Computed values

Cd2SnGeP4 (space group I-4) by derived from AMSET without the carriers' screening of phonons (r2SCAN's bands fitted to HSE06's, with spin-orbit coupling), and from the phonons' Boltzmann equation (r2SCAN+rVV10) -> ZT_max (p-type, T = 300 K, calculated κ_ph) 0.036
Zn2SiTe4 (space group I-4), temperature: 600, bands: hse06, carriers: electrons, doping: 19 by AMSET without the carriers' screening of phonons (r2SCAN's bands fitted to HSE06's, with spin-orbit coupling) -> n-type carrier mobility at 600 K computed with AMSET 68 cm²/Vs, electron drift mobility along the second-best axis at T = 600 K from AMSET 64 cm²/Vs, relative contribution of polar optical phonons to electron scattering in the pure crystal at 600 K 91 %, Fröhlich scattering rate for electrons in the pristine material at 600 K 64.5 per ps, AMSET-calculated mobility at 600 K for an electron concentration of 10¹⁹ cm⁻³ 54 cm²/Vs, electrical conductivity at an electron concentration of 10¹⁹ cm⁻³ and 600 K (AMSET) 87 S/cm
cubic platinum scandium oxide Pt2Sc2O7 (space group Fd-3m, No. 227), temperature: 300, mass of: Sc, mass: 124.0 by Boltzmann equation in r2SCAN, with Sc's mass set to 124 -> orientation-averaged phonon thermal conductivity at 300 K from the Boltzmann transport equation using r²SCAN and a modified mass for one element 11.21 W/(m K), r2SCAN Boltzmann-transport lattice thermal conductivity κ_l along the best-conducting direction at 300 K after mass substitution on one element 11.21 W/(m K), κ_lat along the lowest-conductivity axis (T = 300 K, BTE, r²SCAN, mass of one atomic species changed) 11.21 W/(m K), ratio of κ_ph along the most conductive direction to that along the least conductive at 300 K with one element assigned a different mass (Boltzmann transport, r²SCAN meta-GGA) 1.00, orientationally averaged lattice thermal conductivity κ_l at 300 K with monoisotopic elements and mass substitution on one species (Peierls–Boltzmann equation, r2SCAN) 11.23 W/(m K), average frequency-normalised phonon broadening at 300 K from Boltzmann transport in r2SCAN with a modified mass for one element 1.80 %
cubic double perovskite Sr2AlSbO6 by HSE06 -> V/N 12 Å³/atom